MoSe2, 2D slab, under an in-plane biaxial strain of -3%; DFT-PBE; lowest zone-centre optic mode frequency (negative when imaginary) 164.8 cm⁻¹
LiCSe2 (P2_1/c); DFT-PBEsol; cell volume per atom 20.0 Å^3/atom